Simulation summary

Q: What does r2SCAN give for Zn on Hf's site near the interface of amorphous HfO2 on amorphous InGaZnO4 (1.3 Å into the amorphous HfO2 from interface 2, at a site bonded to 6 O) (remark: one site in one model; shallow levels aren't counted; includes a wider rearrangement of the stack)?
A: The stable charge with the Fermi level at the VBM of amorphous InGaZnO4 is 2 e and the stable charge with the Fermi level at the CBM of amorphous InGaZnO4 is -2 e.

Q: What does HSE06 give for an O vacancy decorated with SH near the interface of amorphous Al2O3 on amorphous InGaZnO4 (0.6 Å into the a-Al2O3 from interface 1) (remark: one site in one model; shallow levels aren't counted; the passivant doesn't stay bonded at the defect; the defect moves or rebonds away from this site; includes a wider rearrangement of the stack; a more oxidized form may be more stable; its depth differs with its charge)?
A: The stable charge with the Fermi level at the VBM of amorphous InGaZnO4 is 5 e.